compound & symmetry & method & remark & formation energy from the elements [eV/atom] \\
\hline
Nb₃Ru & Pm3̄n & revTPSS & doubtful: it includes the strain energy of another functional's geometry & -0.16 \\